cubic Sc₃AsSe₃ in Pm3̄m by HSE => theoretical smallest direct band-gap energy Eg,dir 0.24 eV
LaCu4Ga2 in I4/mmm by r²SCAN => net magnetization 0.0 μB/atom